Simulation summary

* 2-atom Rh nucleus on H-terminated Si(110) (1 H per top Si), lowest-energy isomer located, incl. any surface reaction: rev-vdW-DF2 (remark: the same calculation in r2SCAN+rVV10 missed its lab check; it reacts with the surface, and a lower structure may well be missing) binding energy per atom against isolated adatoms (positive if bound) 0.61 eV, energy per atom relative to the bulk metal 1.09 eV, binding energy per atom against free atoms (positive if bound) 5.03 eV
* a 5-atom Al cluster on Ru(0001), with a full layer of H in fcc hollows, lowest form found, unreacted with the surface: r²SCAN+rVV10 (remark: this method missed its lab check; a larger cell may hold a lower, longer shape; rests on an intact structure that is metastable against reacting with the surface) binding energy per atom against isolated adatoms (positive if bound) 0.52 eV, energy to detach one atom as an isolated adatom 0.63 eV, energy per atom relative to the bulk metal 0.21 eV, binding energy per atom against free atoms (positive if bound) 3.53 eV, energy to split into adsorbed clusters of 3 and 2 atoms 0.35 eV
* 3-atom Ir cluster on bare hexagonal La2O3(0001), lowest-energy isomer located, incl. any surface reaction: r²SCAN+rVV10 (remark: this method missed its lab check; may include a change of the surface itself; it reacts with the surface, and a lower structure may well be missing) binding energy per atom against isolated adatoms (positive if bound) 1.54 eV, energy per atom relative to the bulk metal 2.96 eV, binding energy per atom against free atoms (positive if bound) 4.62 eV
* a 4-atom Ag cluster on bare α-Al2O3(0001), lowest form found, unreacted with the surface: PBEsol (remark: the same calculation in r2SCAN+rVV10 missed its lab check; the flat form isn't level) binding energy per atom against isolated adatoms (positive if bound) 1.31 eV, energy to detach one atom as an isolated adatom 2.14 eV, energy per atom relative to the bulk metal 1.10 eV, binding energy per atom against free atoms (positive if bound) 1.99 eV, energy to split into adsorbed clusters of 2 and 2 atoms 0.91 eV
* Al ad-cluster of 5 atoms on W(110), putative global minimum, unreacted with the surface: r²SCAN+rVV10 (remark: this method missed its lab check) binding energy per atom against isolated adatoms (positive if bound) 0.34 eV, energy to detach one atom as an isolated adatom 0.38 eV, energy per atom relative to the bulk metal -0.88 eV, binding energy per atom against free atoms (positive if bound) 4.62 eV, energy to split into adsorbed clusters of 3 and 2 atoms 0.58 eV
* Ni_2 on clean Ge(100)-p(2×2) with buckled dimers, lowest-energy isomer located, incl. any surface reaction: rev-vdW-DF2 (remark: the same calculation in r2SCAN+rVV10 missed its lab check; an atom lies within the surface; it reacts with the surface, and a lower structure may well be missing) binding energy per atom against isolated adatoms (positive if bound) 0.40 eV, energy per atom relative to the bulk metal 0.32 eV
* 2-atom iridium nucleus on the surface of monolayer WS₂, putative global minimum, unreacted with the surface: PBEsol (remark: the same calculation in r2SCAN+rVV10 missed its lab check; rests on an intact structure that is metastable against reacting with the surface; the flat form isn't level) binding energy per atom against isolated adatoms (positive if bound) 0.33 eV, energy to detach one atom as an isolated adatom 0.65 eV, energy per atom relative to the bulk metal 4.31 eV, binding energy per atom against free atoms (positive if bound) 4.06 eV
* supported Mo3 cluster on low-cristobalite SiO₂(101) covered with OSiMe3 at 2.4 groups/nm² and OH at 2.4 groups/nm², putative global minimum, unreacted with the surface: rev-vdW-DF2 (remark: the same calculation in r2SCAN+rVV10 missed its lab check; an atom lies within the surface; may include a change of the surface itself; rests on an intact structure that is metastable against reacting with the surface; the program warned about an electronic state) binding energy per atom against isolated adatoms (positive if bound) 2.36 eV, energy to detach one atom as an isolated adatom 2.65 eV
* 2-atom Mn cluster on a single sheet of h-BN, putative global minimum, unreacted with the surface: rev-vdW-DF2 (remark: the same calculation in r2SCAN+rVV10 missed its lab check) binding energy per atom against isolated adatoms (positive if bound) 0.37 eV, energy to detach one atom as an isolated adatom 0.74 eV, binding energy per atom against free atoms (positive if bound) 0.53 eV
* Ta_3 on TiN(111) whose next N layer is fully replaced by NH, lowest-energy isomer located, incl. any surface reaction: PBEsol (remark: the same calculation in r2SCAN+rVV10 missed its lab check; it reacts with the surface, and a lower structure may well be missing; an idealized termination) binding energy per atom against isolated adatoms (positive if bound) -0.15 eV, energy per atom relative to the bulk metal 0.27 eV, binding energy per atom against free atoms (positive if bound) 8.66 eV
* 4-atom Pt cluster on clean W₂N(001) in the tetragonal β-Mo₂N structure type, putative global minimum, unreacted with the surface: PBEsol (remark: the same calculation in r2SCAN+rVV10 missed its lab check; rests on an intact structure that is metastable against reacting with the surface; the surface is metastable, as it has a lower form) binding energy per atom against isolated adatoms (positive if bound) -0.19 eV, energy to detach one atom as an isolated adatom 0.10 eV, energy per atom relative to the bulk metal -0.24 eV, energy to split into adsorbed clusters of 2 and 2 atoms 1.90 eV
* Ir_3/Gr, putative global minimum, unreacted with the surface: r²SCAN+rVV10 (remark: this method missed its lab check) binding energy per atom against isolated adatoms (positive if bound) 2.19 eV, energy to detach one atom as an isolated adatom 3.38 eV, energy per atom relative to the bulk metal 4.21 eV, binding energy per atom against free atoms (positive if bound) 3.36 eV
* a 3-atom Fe cluster on monolayer MoS2, lowest form found, unreacted with the surface: rev-vdW-DF2 (remark: the same calculation in r2SCAN+rVV10 missed its lab check; rests on an intact structure that is metastable against reacting with the surface) binding energy per atom against isolated adatoms (positive if bound) 0.48 eV, energy to detach one atom as an isolated adatom 0.88 eV, energy per atom relative to the bulk metal 2.27 eV, binding energy per atom against free atoms (positive if bound) 2.76 eV
* a 2-atom Co cluster on Ir(111), lowest form found, unreacted with the surface: RPBE (remark: the same calculation in r2SCAN+rVV10 missed its lab check) binding energy per atom against isolated adatoms (positive if bound) 0.10 eV, energy to detach one atom as an isolated adatom 0.21 eV, energy per atom relative to the bulk metal 0.82 eV, binding energy per atom against free atoms (positive if bound) 3.53 eV
* Al ad-cluster of 5 atoms on Mo(110), putative global minimum, unreacted with the surface: PBEsol (remark: the same calculation in r2SCAN+rVV10 missed its lab check) binding energy per atom against isolated adatoms (positive if bound) 0.31 eV, energy to detach one atom as an isolated adatom 0.34 eV, energy per atom relative to the bulk metal -0.72 eV, binding energy per atom against free atoms (positive if bound) 4.53 eV, energy to split into adsorbed clusters of 3 and 2 atoms 0.51 eV
* 5-atom ruthenium cluster supported on β-Si₃N₄(10-10) bearing 4.5 NH₂ and 4.5 NH per square nanometre, putative global minimum, unreacted with the surface: rev-vdW-DF2 (remark: the same calculation in r2SCAN+rVV10 missed its lab check; may include a change of the surface itself; an atom lies within the surface; rests on an intact structure that is metastable against reacting with the surface) binding energy per atom against isolated adatoms (positive if bound) 2.25 eV, energy to detach one atom as an isolated adatom 3.28 eV, energy per atom relative to the bulk metal 2.78 eV, binding energy per atom against free atoms (positive if bound) 4.38 eV, energy to split into adsorbed clusters of 3 and 2 atoms 5.21 eV
* a 3-atom Ni cluster on Ti(0001), lowest form found, unreacted with the surface: r²SCAN+rVV10 (remark: this method missed its lab check; the slab's magnetism may be an artefact) binding energy per atom against isolated adatoms (positive if bound) 0.27 eV, energy to detach one atom as an isolated adatom 0.45 eV, energy per atom relative to the bulk metal 0.09 eV, binding energy per atom against free atoms (positive if bound) 4.75 eV
* 3-atom copper nucleus on the surface of monolayer MoTe₂, putative global minimum, unreacted with the surface: r²SCAN+rVV10 (remark: this method missed its lab check) binding energy per atom against isolated adatoms (positive if bound) 0.48 eV, energy to detach one atom as an isolated adatom 0.91 eV, energy per atom relative to the bulk metal 1.90 eV, binding energy per atom against free atoms (positive if bound) 2.24 eV
* supported Rh_3 cluster on bare θ-TaN(0001), Ta-terminated, putative global minimum, unreacted with the surface: RPBE (remark: the same calculation in r2SCAN+rVV10 missed its lab check) binding energy per atom against isolated adatoms (positive if bound) -0.11 eV, energy to detach one atom as an isolated adatom -0.11 eV, energy per atom relative to the bulk metal -1.11 eV, binding energy per atom against free atoms (positive if bound) 6.09 eV
* clean RuAl(110) surface with an adsorbed Ru_3 cluster, putative global minimum, unreacted with the surface: RPBE (remark: the same calculation in r2SCAN+rVV10 missed its lab check) binding energy per atom against isolated adatoms (positive if bound) 0.28 eV, energy to detach one atom as an isolated adatom 0.40 eV, energy per atom relative to the bulk metal 1.14 eV, binding energy per atom against free atoms (positive if bound) 4.84 eV
* clean AlN(10-10) surface with an adsorbed Pd_6 cluster, putative global minimum, unreacted with the surface: HSE06+D3(BJ)//r²SCAN+rVV10 (remark: the same calculation in r2SCAN+rVV10 missed its lab check; a larger cell may hold a lower, longer shape) binding energy per atom against isolated adatoms (positive if bound) 0.35 eV, binding energy per atom against free atoms (positive if bound) 3.08 eV, energy to split into adsorbed clusters of 4 and 2 atoms 0.80 eV
* a 4-atom Zn cluster on monolayer WSe2, lowest form found, unreacted with the surface: r²SCAN+rVV10 (remark: this method missed its lab check) binding energy per atom against isolated adatoms (positive if bound) 0.32 eV, energy to detach one atom as an isolated adatom 0.51 eV, energy per atom relative to the bulk metal 1.19 eV, binding energy per atom against free atoms (positive if bound) 0.50 eV, energy to split into adsorbed clusters of 2 and 2 atoms 0.87 eV
* 2-atom Cu cluster on hydroxylated monoclinic HfO2(-111), with 2.3 terminal OH and 2.3 bridging OH per nm², putative global minimum, unreacted with the surface: r²SCAN+rVV10 (remark: this method missed its lab check) binding energy per atom against isolated adatoms (positive if bound) 1.09 eV, energy to detach one atom as an isolated adatom 2.17 eV, energy per atom relative to the bulk metal 1.63 eV, binding energy per atom against free atoms (positive if bound) 2.51 eV
* a 3-atom Pt cluster on monolayer 1T-HfS2, lowest form found, including any reaction with the surface: PBEsol (remark: the same calculation in r2SCAN+rVV10 missed its lab check; it reacts with the surface, and a lower structure may well be missing) binding energy per atom against isolated adatoms (positive if bound) 0.18 eV, energy per atom relative to the bulk metal 0.88 eV
* a 3-atom Ti cluster on bare β-Mo2N(001), lowest form found, unreacted with the surface: r²SCAN+rVV10 (remark: this method missed its lab check; the slab's magnetism may be an artefact) binding energy per atom against isolated adatoms (positive if bound) 0.53 eV, energy per atom relative to the bulk metal 0.26 eV, binding energy per atom against free atoms (positive if bound) 4.62 eV
* a 6-atom Ni cluster on Cu(100), lowest form found, unreacted with the surface: RPBE (remark: the same calculation in r2SCAN+rVV10 missed its lab check) binding energy per atom against isolated adatoms (positive if bound) 0.51 eV, energy to detach one atom as an isolated adatom 0.84 eV, energy per atom relative to the bulk metal 0.67 eV, binding energy per atom against free atoms (positive if bound) 3.46 eV, energy to split into adsorbed clusters of 3 and 3 atoms 1.29 eV
* a 5-atom W cluster on Al(111), lowest form found, unreacted with the surface: r²SCAN+rVV10 (remark: this method missed its lab check; rests on an intact structure that is metastable against reacting with the surface) binding energy per atom against isolated adatoms (positive if bound) 2.12 eV, energy to detach one atom as an isolated adatom 2.68 eV, energy per atom relative to the bulk metal 2.58 eV, binding energy per atom against free atoms (positive if bound) 5.77 eV
* a 2-atom Cu cluster on bare monoclinic ZrO2(-111), lowest form found, unreacted with the surface: rev-vdW-DF2 (remark: the same calculation in r2SCAN+rVV10 missed its lab check) binding energy per atom against isolated adatoms (positive if bound) 0.91 eV, energy to detach one atom as an isolated adatom 1.82 eV, energy per atom relative to the bulk metal 1.45 eV, binding energy per atom against free atoms (positive if bound) 2.15 eV